MACE-MPA-0 (machine-learned potential) predicts that rhombohedral WRu3O8 (R-3) has a wavenumber of the lowest-lying optical phonon at the Brillouin zone centre (negative if imaginary) of 56.55 cm^-1.
LDA predicts that SnGe2S3 (P4/mmm) has a wavenumber of the lowest-lying optical phonon at the Brillouin zone centre (negative if imaginary) of -103.1 cm^-1.